Q: What does r2SCAN give for In2Rh2Ba (C2/m)?
A: The occupation n_5p per In atom is 2.1 and the normalized first moment of the occupied In 5p projected density of states about E_F is -2.51 eV.